BaTe3O9 (P2_1/m) by HSE -> atomic volume 16.1 Å³/atom